First-principles data

r2SCAN+U shifted to the HSE06 gap run on Br4CeCs (Cmcm, orthorhombic) finished: lowest photon energy with direct absorption coefficient α_dir ≥ 1 μm⁻¹ = 5.88 eV, computed absorption edge offset above Eg = 1.18 eV, lowest photon energy with direct absorption coefficient α_dir ≥ 10 μm⁻¹ = 6.78 eV, direct absorption coefficient at 589 nm = 0.00 per μm, ideal solar cell efficiency η (thickness L = 0.5 μm, direct absorption) = 0.0 %
r2SCAN shifted to the HSE06 gap run on F15YZr3 (P-1, triclinic) finished: lowest photon energy with direct absorption coefficient α_dir ≥ 1 μm⁻¹ = 8.23 eV, computed absorption edge offset above Eg = 0.11 eV, lowest photon energy with direct absorption coefficient α_dir ≥ 10 μm⁻¹ = 8.65 eV, direct absorption coefficient at 589 nm = 0.00 per μm, ideal solar cell efficiency η (thickness L = 0.5 μm, direct absorption) = 0.0 %
r2SCAN shifted to the HSE06 gap run on CsCmW2O8 (C2/c, monoclinic) finished: lowest photon energy with direct absorption coefficient α_dir ≥ 1 μm⁻¹ = 5.06 eV, computed absorption edge offset above Eg = 0.02 eV, lowest photon energy with direct absorption coefficient α_dir ≥ 10 μm⁻¹ = 5.32 eV, direct absorption coefficient at 589 nm = 0.00 per μm, ideal solar cell efficiency η (thickness L = 0.5 μm, direct absorption) = 0.0 %
r2SCAN shifted to the HSE06 gap run on F5RbTc (C2/c, monoclinic) finished: lowest photon energy with direct absorption coefficient α_dir ≥ 1 μm⁻¹ = 4.43 eV, computed absorption edge offset above Eg = 1.01 eV, lowest photon energy with direct absorption coefficient α_dir ≥ 10 μm⁻¹ = 4.48 eV, direct absorption coefficient at 589 nm = 0.00 per μm, ideal solar cell efficiency η (thickness L = 0.5 μm, direct absorption) = 0.1 %
r2SCAN shifted to the HSE06 gap run on orthorhombic BaH2 finished: lowest photon energy with direct absorption coefficient α_dir ≥ 1 μm⁻¹ = 4.43 eV, computed absorption edge offset above Eg = 0.60 eV, lowest photon energy with direct absorption coefficient α_dir ≥ 10 μm⁻¹ = 4.51 eV, direct absorption coefficient at 589 nm = 0.00 per μm, ideal solar cell efficiency η (thickness L = 0.5 μm, direct absorption) = 0.0 %
r2SCAN shifted to the HSE06 gap run on K3O8Sc3Tc (R-3m, rhombohedral) finished: lowest photon energy with direct absorption coefficient α_dir ≥ 1 μm⁻¹ = 3.68 eV, computed absorption edge offset above Eg = 0.32 eV, lowest photon energy with direct absorption coefficient α_dir ≥ 10 μm⁻¹ = 3.89 eV, direct absorption coefficient at 589 nm = 0.00 per μm, ideal solar cell efficiency η (thickness L = 0.5 μm, direct absorption) = 0.6 %
r2SCAN shifted to the HSE06 gap run on Ba2CuF6 (Cmce, orthorhombic) finished: lowest photon energy with direct absorption coefficient α_dir ≥ 1 μm⁻¹ = 4.76 eV, computed absorption edge offset above Eg = 0.00 eV, lowest photon energy with direct absorption coefficient α_dir ≥ 10 μm⁻¹ = 4.76 eV, direct absorption coefficient at 589 nm = 0.00 per μm, ideal solar cell efficiency η (thickness L = 0.5 μm, direct absorption) = 0.0 %
r2SCAN shifted to the HSE06 gap run on AsF6K (R-3, rhombohedral) finished: lowest photon energy with direct absorption coefficient α_dir ≥ 1 μm⁻¹ = 8.66 eV, computed absorption edge offset above Eg = 0.50 eV, lowest photon energy with direct absorption coefficient α_dir ≥ 10 μm⁻¹ = 9.03 eV, direct absorption coefficient at 589 nm = 0.00 per μm, ideal solar cell efficiency η (thickness L = 0.5 μm, direct absorption) = 0.0 %
r2SCAN+rVV10 shifted to the HSE06 gap run on F5HPb (C2/c, monoclinic) finished: lowest photon energy with direct absorption coefficient α_dir ≥ 1 μm⁻¹ = 4.57 eV, computed absorption edge offset above Eg = 0.24 eV, lowest photon energy with direct absorption coefficient α_dir ≥ 10 μm⁻¹ = 5.18 eV, direct absorption coefficient at 589 nm = 0.00 per μm, ideal solar cell efficiency η (thickness L = 0.5 μm, direct absorption) = 0.0 %
r2SCAN+U shifted to the HSE06 gap run on BaCs2O7U2 (I4/mmm, tetragonal) finished: lowest photon energy with direct absorption coefficient α_dir ≥ 1 μm⁻¹ = 5.08 eV, computed absorption edge offset above Eg = 1.34 eV, lowest photon energy with direct absorption coefficient α_dir ≥ 10 μm⁻¹ = 5.35 eV, direct absorption coefficient at 589 nm = 0.00 per μm, ideal solar cell efficiency η (thickness L = 0.5 μm, direct absorption) = 0.1 %
r2SCAN shifted to the HSE06 gap run on ClH3Li4O3 (P2_1/m, monoclinic) finished: lowest photon energy with direct absorption coefficient α_dir ≥ 1 μm⁻¹ = 6.59 eV, computed absorption edge offset above Eg = 0.08 eV, lowest photon energy with direct absorption coefficient α_dir ≥ 10 μm⁻¹ = 7.68 eV, direct absorption coefficient at 589 nm = 0.00 per μm, ideal solar cell efficiency η (thickness L = 0.5 μm, direct absorption) = 0.0 %
r2SCAN shifted to the HSE06 gap run on Mg3O8V2 (Cmce, orthorhombic) finished: lowest photon energy with direct absorption coefficient α_dir ≥ 1 μm⁻¹ = 5.05 eV, computed absorption edge offset above Eg = 0.09 eV, lowest photon energy with direct absorption coefficient α_dir ≥ 10 μm⁻¹ = 5.21 eV, direct absorption coefficient at 589 nm = 0.00 per μm, ideal solar cell efficiency η (thickness L = 0.5 μm, direct absorption) = 0.0 %